When C on O's site next to Si on Hf's site in monoclinic HfO2 [P21/c] (charge +1, spin 1/2, on the O site with 4 Hf at a mean 2.20 Å, about C1 symmetry, nucleus: O with 3 Hf at 2.06 to 2.14 Å, 2.7 Å from the atom with the most spin) is calculated with HSE (remark: this charge is never the stable one), the isotropic ¹⁷O hyperfine coupling a is -16.6 MHz, the axial ¹⁷O hyperfine coupling b (A∥ = a + 2b) is -3.88 MHz, the quadrupole coupling eQVzz/h of ¹⁷O is -1.04 MHz, the field-gradient asymmetry η is 0.80, the net spin on the atom (in its Voronoi cell) is 0.026 electrons and the net s spin on the atom (in its PAW sphere) is 0.002 electrons.
When a chromium-on-silicon substitution (Cr(Si)) in alpha-quartz silicon dioxide [#154] (charge 0, spin 1, about C2 symmetry, nucleus: O with 2 Si at 1.61 Å, 4.04 Å from the atom with the most spin, mean of 2 alike) is calculated with PBEsol on HSE06 geometries, the isotropic ¹⁷O hyperfine coupling a is -0.95 MHz, the axial ¹⁷O hyperfine coupling b (A∥ = a + 2b) is -0.24 MHz, the quadrupole coupling eQVzz/h of ¹⁷O is -5.03 MHz and the net spin on the atom (in its Voronoi cell) is 0.001 electrons.
We ran PBEsol on HSE06 geometries on Hf on Al's site in α-Al2O3 [R-3c] (charge 0, spin 1/2, about C3 symmetry, nucleus: O with 4 Al at 1.86 to 1.98 Å, 3.3 Å from the atom with the most spin, mean of 3 alike) and found that its isotropic ¹⁷O hyperfine coupling a is -37.7 MHz, its axial ¹⁷O hyperfine coupling b (A∥ = a + 2b) is -1.68 MHz, its quadrupole coupling eQVzz/h of ¹⁷O is 2.12 MHz and its net spin on the atom (in its Voronoi cell) is 0.035 electrons.